Sc3AsSe2 (space group #71) / DFT-r2SCAN / Sc root mean square displacement (1D RMSD) at 298 K: 0.090 angstrom / As root mean square displacement (1D RMSD) at 298 K: 0.076 angstrom / Se root mean square displacement (1D RMSD) at 298 K: 0.079 angstrom
CsGa3Se2O6F6 (space group #186) / DFT-r2SCAN / Cs root mean square displacement (1D RMSD) at 298 K: 0.150 angstrom / Ga root mean square displacement (1D RMSD) at 298 K: 0.088 angstrom / Se root mean square displacement (1D RMSD) at 298 K: 0.092 angstrom / O root mean square displacement (1D RMSD) at 298 K: 0.114 angstrom / F root mean square displacement (1D RMSD) at 298 K: 0.116 angstrom